Computed values

Formula & Space group & Case & Functional & Remark & G0W0 electron injection barrier from rutile TiO2 at the most stable face [eV] \\
\hline
LiTlO2 & I4_1/amd, #141 & (100) slab, against: TiO2 & band alignment in G0W0 (on r2SCAN's bands) & about 0.5 eV less on a face of like energy & 0.12 \\